Simulation summary

1. zinc-blende GaSb in F$\bar{4}$3m: r2SCAN meta-GGA mean atomic volume 28.9 A^3/atom
2. rhombohedral CoNiSi$_{4}$ in R$\bar{3}$m, +3% axial strain in the [0001] direction: GFN1-xTB (tight binding) mean atomic volume 14.3 A^3/atom